- one Nb atom on free-standing monolayer 1T-ZrS2 with one S vacancy in the upper face, at the transition state for passing through: r2SCAN+rVV10 deformation energy of the sheet 4.15 eV
- single Rh adatom on a free-standing pristine hexagonal SiO2 bilayer, at the transition state for passing through: r2SCAN+rVV10 deformation energy of the sheet 0.17 eV
- single calcium adatom on suspended monolayer PtSe2 (1T polytype) without defects, at the transition state for passing through: r2SCAN+rVV10 deformation energy of the sheet 6.20 eV
- one Sb atom on free-standing monolayer 1T-ZrS2 with one S vacancy in the upper face, at the transition state for passing through: r2SCAN+rVV10 deformation energy of the sheet 4.49 eV
- one zirconium atom on an unsupported, defect-free monolayer of 1H-MoTe2, at the transition state for passing through: r2SCAN+rVV10 (remark: the top is a crossing of two electronic states) deformation energy of the sheet 3.08 eV
- Mn single atom + V_S(top) + V_S(bottom), nearest pair, in free-standing 1T-SnS2 monolayer, at the transition state for passing through: r2SCAN+rVV10 deformation energy of the sheet 2.47 eV
- one Ni atom on unsupported monolayer 1H-MoS2 with a 21.8° tilt boundary of pentagon-heptagon pairs, S-S bonded, at the transition state for passing through: r2SCAN+rVV10 deformation energy of the sheet 0.95 eV
- one Re atom on free-standing pristine monolayer 1H-NbS2, at the transition state for passing through: rev-vdW-DF2 deformation energy of the sheet 5.32 eV
- one Cr atom on free-standing pristine monolayer GaSe, at the transition state for passing through: r2SCAN+rVV10 deformation energy of the sheet 1.89 eV
- W on free-standing pristine 1L h-BN under +4% biaxial strain (tensile), at the transition state for passing through: r2SCAN+rVV10 deformation energy of the sheet 11.18 eV
- single gold adatom on suspended monolayer TiS2 (1T polytype) without defects, at the transition state for passing through: r2SCAN+rVV10 deformation energy of the sheet 3.41 eV
- one Ca atom on free-standing graphene with a six-atom hole (one ring) whose 6 rim atoms each carry one H, at the transition state for passing through: r2SCAN+rVV10 deformation energy of the sheet 2.36 eV